Calculated properties

Task: estimate the rev-vdW-DF2 result for Ba2Al3GaO8 (barium aluminum gallium oxide) (#1) (remark: doubtful: it includes the strain energy of another functional's geometry).
Answer: mixing enthalpy with respect to C2 BaAl2O4 and C2 BaGa2O4 4.280 meV/atom